Q: What does B3LYP-D4/C-PCM with no outer waters give for aqueous [Ti(C6H6O7)(OH)(H2O)2]⁺ (distorted octahedral, singlet, ligand bound by 1 alcohol O and 2 carboxyl O, protonated at carboxyl O ×2; ligand, in any protonation state: citrate)?
A: The r(Ti–O), ligand alcohol is 1.813 Å, the minimum Ti–O_carboxyl bond distance is 1.963 Å, the longest Ti–O coordination bond length to a carboxyl donor atom is 2.186 Å, the bond distance between titanium and the hydroxyl oxygen is 1.785 Å, the shortest Ti–OH2 bond length is 2.078 Å and the d_max(Ti–OH2) is 2.113 Å.